At the DFT-PBEsol level, Al₃GaO₆ (R3̄) ((0001) biaxial strain, ε = -2%) shows a ΔE vs. the undeformed cell of 12.74 meV/atom and an avg. in-plane stress (+ = tension) of -11.45 GPa.

According to revTPSS, Sb2STe2 (Cm) (at 1.5 GPa) has a calculated direct band gap of 0.270 eV.